{"compound": "fcc Rh(111)/C/fcc Rh(111) junction with 7.1 C atoms per nm²", "system": "listed from the bottom up, close-packed rows parallel, the two leads twinned", "method": "r2SCAN meta-GGA", "remark": "this method missed its lab check; an idealized interface; it has moments that may be an artifact", "work of separation W_sep at the weakest plane [J/m²]": 3.78}